[ωB97X-D3(BJ)] the gas-phase reaction SiCl3(CH2CH2CH3) + Si(OH)(CH3)(OSiH3)2 → Si(CH3)(OSiH3)2(OSiCl2(CH2CH2CH3)) + HCl, second reactant: a molecular model of a silanol beside a methyl; surface modeled: a low-k organosilicate: Si-O distance (new bond in the first product) = 1.62 Å, Si-O Mayer bond order (new bond in the first product) = 1.22, Hirshfeld charge on the Si at the reaction site in the first product = 0.44 e, H-Cl distance (new bond in the second product) = 1.28 Å, H-Cl Mayer bond order (new bond in the second product) = 0.99
[B3LYP-D4/C-PCM] third intermediate in the aqueous cleavage of the Si-O bond of SiF3-OAs(OH)2 (a cluster model of arsenic-doped oxide) by OH⁻, 3 further explicit waters, etchant at 1 mol/L, associative path; at this point: adduct: Si-O distance (bond to the leaving group) = 2.029 Å
[B3LYP-D4/C-PCM] second intermediate in the aqueous cleavage of the Si-O bond of Si(NH2)2(OH)-OSiH3 (a cluster model of silicon oxynitride) by HF with H3O⁺, 3 further explicit waters, etchant at 1 mol/L, its parts already together, associative path; at this point: adduct: Si-O distance (bond to the leaving group) = 1.625 Å, Si-F distance (new bond) = 1.635 Å, angle between the new bond and the bond to the leaving group = 118 degrees
[B3LYP-D4/C-PCM] Int2 (Si(OSiH3)F2-OSiH3 + HCl, Si–O cleavage, SiO2 cluster model, aq.), 3 further explicit waters, etchant at 1 mol/L, its parts already together, associative path; at this point: adduct: Si-O distance (bond to the leaving group) = 1.860 Å, Si-Cl distance (new bond) = 2.235 Å, angle between the new bond and the bond to the leaving group = 91 degrees